wurtzite GaN [P63mc], interstitial N next to interstitial N, charge +1, C1 symmetry, local vibrational mode: the 6th highest of 7, in a phonon gap; DFT (r2SCAN); modal KE fraction on the other defect N: 0.24; mode kinetic energy fraction on one of the two defect N atoms: 0.17; fraction of the mode's kinetic energy on a Ga atom 1.86 Å from the defect's N atom: 0.16; fraction of the mode's kinetic energy on a Ga atom 1.88 Å from the defect's N atom: 0.11; kinetic energy fraction of the mode localized on a Ga atom near the defect: 0.03; angle between the c axis and the displacement of the other of the two N atoms in the defect: 83 degrees